formula  symmetry  theory  remark  energy of mixing ΔE_mix (reference states: BaCaSnAs2 and BaCaSnP2, both in space group Cmc21) [meV per atom]
Ba2Ca2Sn2AsP3  Cm  DFT (LDA)  doubtful: it includes the strain energy of another functional's geometry  6.929